| crystal | case | functional | remark | electronic energy of reaction [eV] | reaction Gibbs energy at 200 °C with all gaseous species at partial pressures of 1 bar [eV] | reaction Gibbs energy at 300 °C with all gaseous species at partial pressures of 1 bar [eV] | reaction Gibbs energy at 400 °C with all gaseous species at partial pressures of 1 bar [eV] |
|---|---|---|---|---|---|---|---|
| reaction MoO2(acac)2(g) + 7/4 CO(g) → Mo(s) + 7/4 CH3CHCHC(CH3)O(g) + 3 CO2(g) | acac: acetylacetonate | RPBE//rev-vdW-DF2 | this method missed its lab check, putting depositions too far uphill | -0.53 | -2.00 | -2.31 | -2.60 |
| gas-to-solid reaction forming one MoSi2(s) from MoCl4(g) and 6 SiH2Cl2(g), with 4 SiCl4(g) and 6 H2(g) as by-products | - | rev-vdW-DF2 | this method missed its lab check, putting depositions too far uphill | -4.43 | -5.27 | -5.40 | -5.54 |
| reaction RuH2(PF3)4(g) → Ru(s) + 4 PF3(g) + H2(g) | - | RPBE//rev-vdW-DF2 | this method missed its lab check, putting depositions too far uphill | 1.66 | -1.51 | -2.10 | -2.69 |
| reaction Sc(acac)3(g) + 6 AlH3(N(CH3)3)(g) → Al3Sc(s) + 3 AlH2(acac)(g) + 6 N(CH3)3(g) + 6 H2(g) | acac: acetylacetonate | RPBE//rev-vdW-DF2 | this method missed its lab check, putting depositions too far uphill | -0.49 | -5.76 | -6.77 | -7.78 |
| reaction Ti(N(CH3)2)4(g) + 2 Al(CH3)2Cl(g) → TiAl(s) + Al(CH3)Cl2(g) + 1/2 HN(CH3)2(g) + 7/2 CH3NCH2(g) + 3 CH4(g) | - | r2SCAN+rVV10//rev-vdW-DF2 | this method missed its lab check, putting depositions too far uphill | 3.68 | 0.37 | -0.26 | -0.88 |
| the reaction Co(tmeda)Cl2(g) + 8 SiH2Cl2(g) → CoSi2(s) + tmeda(g) + 6 SiHCl3(g) + 5 H2(g) | tmeda: tetramethylethylenediamine | RPBE//rev-vdW-DF2 | this method missed its lab check, putting depositions too far uphill | -2.21 | -3.62 | -3.86 | -4.11 |
| reaction Pt(CH3)2(cod)(g) + SiH4(g) → PtSi(s) + 5 C2H2(g) + 6 H2(g) | cod: 1,5-cyclooctadiene | optB88-vdW//rev-vdW-DF2 | this method missed its lab check, putting depositions too far uphill | 10.92 | 3.37 | 2.08 | 0.76 |
| reaction NiCp2(g) + 2 SiH3Cl(g) → NiSi(s) + 2 CpH(g) + SiCl2(g) + 2 H2(g) | - | r2SCAN+rVV10//rev-vdW-DF2 | this method missed its lab check, putting depositions too far uphill | -0.02 | -1.22 | -1.47 | -1.71 |
| reaction IrCl(CO)3(g) + Al(CH3)3(g) + 1/2 H2(g) → Ir(s) + Al(CH3)2Cl(g) + 3 CO(g) + CH4(g) | - | RPBE//rev-vdW-DF2 | this method missed its lab check, putting depositions too far uphill | 0.18 | -1.44 | -1.77 | -2.08 |
| reaction RhF6(g) + 2 (CH3)2NNH2(g) → Rh(s) + 2 CH3NCH2(g) + N2(g) + 6 HF(g) | - | optB88-vdW//rev-vdW-DF2 | this method missed its lab check, putting depositions too far uphill | -6.05 | -10.72 | -11.60 | -12.49 |
| the reaction 3 MoO2Cl2(g) + SiCl4(g) + 11 H2(g) → Mo3Si(s) + 10 HCl(g) + 6 H2O(g) | - | rev-vdW-DF2 | this method missed its lab check, putting depositions too far uphill | 3.23 | 3.11 | 2.85 | 2.62 |
| reaction Ta(N(CH3)2)5(g) + 2 SiHCl3(g) → TaSi2(s) + 5 HCN(g) + 1/2 H2(g) + 5 CH4(g) + 6 HCl(g) | - | r2SCAN+rVV10//rev-vdW-DF2 | this method missed its lab check, putting depositions too far uphill | 11.55 | 0.88 | -1.07 | -3.01 |
| reaction Ni(tmeda)Cl2(g) + 3 SiH3N(CH3)2(g) → NiSi2(s) + tmeda(g) + 3 HN(CH3)2(g) + SiCl2(g) + 3 H2(g) | tmeda: tetramethylethylenediamine | optB88-vdW//rev-vdW-DF2 | this method missed its lab check, putting depositions too far uphill | 0.37 | -2.21 | -2.73 | -3.24 |
| Nb(CH3O)5(g) + 2/3 Si3H8(g) → NbSi2(s) + 5 CO(g) + 61/6 H2(g) | - | r2SCAN+rVV10//rev-vdW-DF2 | this method missed its lab check, putting depositions too far uphill | 10.24 | 0.26 | -1.40 | -3.08 |
| the reaction 1/2 [Al(N(CH3)2)3]2(g) + 1/3 [CuI]3(g) → Cu(s) + Al(N(CH3)2)2I(g) + CH3NCH2(g) + 1/2 H2(g) | - | optB88-vdW//rev-vdW-DF2 | this method missed its lab check, putting depositions too far uphill | 1.60 | 0.07 | -0.20 | -0.48 |
| the reaction 74/7 Ni2Si(s) + Ni(CO)4(g) → 5/7 Ni31Si12(s) + 2 SiO2(s) + 4 C(s) | - | RPBE//rev-vdW-DF2 | this method missed its lab check, putting depositions too far uphill | -7.11 | -5.35 | -5.01 | -4.67 |
| reaction Ti(N(CH3)2)4(g) + 13 AlH(CH3)2(g) → Al3Ti(s) + 4 Al(N(CH3)2)(CH3)2(g) + 6 Al(CH3)3(g) + 13/2 H2(g) | - | RPBE//rev-vdW-DF2 | this method missed its lab check, putting depositions too far uphill | -6.68 | -6.36 | -6.37 | -6.38 |
| the reaction [RuCl2(CO)3]2(g) + 5 SiH4(g) → Ru2Si3(s) + 2 SiCl2(g) + 6 CO(g) + 10 H2(g) | - | rev-vdW-DF2 | this method missed its lab check, putting depositions too far uphill | 2.33 | -5.92 | -7.47 | -9.03 |
| the reaction Cu(P(CH3)3)(acac)(g) + 34 Al(CH3)2Cl(g) → CuAl2(s) + 15 AlH(CH3)2(g) + 17 Al(CH3)Cl2(g) + P(CH3)3(g) + CH2CCHCCH(g) + 3/2 C2H2(g) + 2 CO(g) + 16 CH3(g) | acac: acetylacetonate | optB88-vdW//rev-vdW-DF2 | this method missed its lab check, putting depositions too far uphill | 50.08 | 34.47 | 31.96 | 29.41 |
| reaction Co(Me-amd)2(g) + AlI3(g) → CoAl(s) + 2 CH3CN(g) + 2 HCN(g) + H2(g) + 3/2 I2(g) + 2 CH4(g) | Me-amd: N,N'-dimethylacetamidinate | optB88-vdW//rev-vdW-DF2 | this method missed its lab check, putting depositions too far uphill | 4.09 | -0.75 | -1.62 | -2.48 |
| reaction RuCl2(CO)3(g) + 4 [AlH(CH3)2]2(g) → RuAl6(s) + 2 AlCl(g) + 3 CO(g) + 4 H2(g) + 16 CH3(g) | - | r2SCAN+rVV10//rev-vdW-DF2 | this method missed its lab check, putting depositions too far uphill | 30.44 | 15.61 | 12.92 | 10.25 |
| the reaction Co(acac)2(g) + SiHCl3(g) + 2 H2(g) → CoSi(s) + 2 CH3CCH(g) + C2H4(g) + 2 CO(g) + 3 HCl(g) + 2 H2O(g) | acac: acetylacetonate | optB88-vdW//rev-vdW-DF2 | this method missed its lab check, putting depositions too far uphill | 7.51 | 2.49 | 1.51 | 0.54 |
| reaction 13/6 NbSi2(s) + Nb(CH3O)5(g) → 5/2 SiO2(s) + 19/6 NbC(s) + 11/6 SiC(s) + 15/2 H2(g) | - | optB88-vdW//rev-vdW-DF2 | this method missed its lab check, putting depositions too far uphill | -9.57 | -13.88 | -14.44 | -15.02 |
| reaction Al(CH3CH(CH2)CH3)3(g) + Ir(CH2CHCH2)3(g) → IrAl(s) + 7 CH3CCH(g) + 7 H2(g) | - | optB88-vdW//rev-vdW-DF2 | this method missed its lab check, putting depositions too far uphill | 13.22 | 2.75 | 0.96 | -0.83 |